{"formula": "clean (110) surface of tungsten", "case": "surface W atom (bonded to 10 W, and to B of the adsorbate; level with the adsorbate-free surface's top heavy atom) beside the adsorbed product of the step BH3 → BH2* + H*, coverage 0.88 per nm²", "xc": "r2SCAN+rVV10", "remark": "the product may have lower forms", "length of the shortest tungsten–tungsten bond [Å]": 2.69, "longest W–W bond length [Å]": 3.18, "W–B bond length to the adsorbate [Å]": 2.69}